Simulation summary

trigonal WSiC2 (space group #156) ((0001) in-plane biaxial strain of +1%) was studied in PET-OMat-S (machine-learned potential), where its volume per atom equals 11.8 Å³/atom.